Calculated properties

Compound; Space group; Case; Method; C_v-weighted anharmonic phonon linewidth as % of frequency
NaBaP3O9; P212121, No. 19; absolute temperature 300 K; DFT-r2SCAN; 2.4